Crystal; Case; Method; Remark; Result
zinc-blende ZnS(110), with one H2S for each top Zn, a third of them split into SH and H; band of the antisymmetric Hf-Cl stretch of Cl bonded to Hf (one mode per cell) at the reacting site after the step S-H* + HfCl4 → S-HfCl3* + HCl, 1.2 nm² cell; rev-vdW-DF2; "not checked against measurements; the product may have lower forms"; infrared intensity (per cell, field normal to the surface) 4.4 km/mol
amorphous InGaZnO4 with 6.9 OH/nm²; band of the O-H stretch of hydrogen-bonded OH bonded to Ga and In (one mode per cell) at the reacting site after the step O-H* + AlMe3 → O-AlMe2* + CH4, slab model with a cell area of 1.2 nm²; PBEsol; "not checked against measurements; one small patch, and a learned potential made the glass; the product may have lower forms"; infrared intensity (per cell, field normal to the surface) 20 km/mol
amorphous HfO2 with 6.7 OH/nm²; "band of the bend of OH bonded to two Hf (the 2nd highest in wavenumber of 6 such; 2 modes per cell), slab model with a cell area of 1.2 nm²"; rev-vdW-DF2; "not checked against measurements; one small patch, and a learned potential made the glass"; infrared intensity (per cell, field normal to the surface) 13 km/mol
Si (001) (2×1 phase, H-capped elsewhere); band of the antisymmetric deformation of SiH3 bonded to Si (2 modes per cell) at the reacting site after the step SiH3Cl(g) → SiH3* + Cl* (at the two atoms of one dimer (bare Si and bare Si)), slab model with a cell area of 2.4 nm²; PBEsol; "not checked against measurements; the product may have lower forms"; infrared intensity (per cell, field normal to the surface) 0.9 km/mol
(101)-oriented alpha-cristobalite SiO2 with 4.9 Q3 Si-OH surface sites per nm²; band of the torsion of OH bonded to Hf (one mode per cell) at the reacting site before the step Hf-O-H* + ZnEt2 → Hf-O-ZnEt* + C2H6 (earlier: HfCl4 binds at O-H and loses Cl as HCl, then H2O replaces the grafted group's Cl with OH, releasing HCl (three times)), slab model with a cell area of 1.6 nm²; r2SCAN+rVV10; "not checked against measurements; less sure, as it couples to atoms that were held"; infrared intensity (per cell, field normal to the surface) 24 km/mol
bare Mo(110); band of the symmetric Mo-C stretch of CH3 bonded to three Mo (one mode per cell) at the reacting site before the step Me* + H* → CH4 (earlier: CH4 dissociates at a bond to H), 1.1 nm² cell; rev-vdW-DF2; not checked against measurements; infrared intensity (per cell, field normal to the surface) 0.1 km/mol
bare ruthenium (0001) substrate; "band of the bend of CH bonded to two C and Ru (mixed with the C-C stretch of CH bonded to two C and Ru; the 4th highest in wavenumber of 6 such; one mode per cell) at the reacting site before the step C5H5* → C5H4* + H* (earlier: Cp is adsorbed alone), slab model with a cell area of 1.0 nm²"; rev-vdW-DF2; not checked against measurements; infrared intensity (per cell, field normal to the surface) 0.0 km/mol
(0001)-oriented β-Si3N4 with 6.0 NH2 and 6.0 NH surface species per nm²; "band of the rock of CH3 bonded to Si (the 2nd highest in wavenumber of 3 such; one mode per cell) at the reacting site after the step N-H* + SiMe3Cl → N-SiMe2Cl* + CH4, slab model with a cell area of 1.5 nm²"; PBEsol; "not checked against measurements; the product may have lower forms"; infrared intensity (per cell, field normal to the surface) 8.4 km/mol
hydroxylated alpha-Al2O3 (0001) carrying 15.3 × 10¹⁴ bridging OH/cm²; "band of the C-H stretch of CH2 bonded to two C (the higher in wavenumber of 2 such; one mode per cell) at the reacting site after the step Ru(chd)(CO)3 → Ru(chd)(CO)2* + CO (chd = 1,3-cyclohexadiene), slab model with a cell area of 1.4 nm²"; PBEsol; "not checked against measurements; the product may have lower forms"; infrared intensity (per cell, field normal to the surface) 0.9 km/mol
ZrO2(-111) (monoclinic, hydroxylated, 4.5 bridging OH/nm²); "band of the bend of OH bonded to Hf and two Zr (the lower in wavenumber of 2 such; one mode per cell) at the reacting site after the step O-H* + O-HfCl3* → (O)2HfCl2* + HCl (earlier: HfCl4 binds at O-H and loses Cl as HCl), slab model with a cell area of 1.3 nm²"; PBEsol; "not checked against measurements; the product may have lower forms; rough, from few k-points"; infrared intensity (per cell, summed over both in-plane directions) 240 km/mol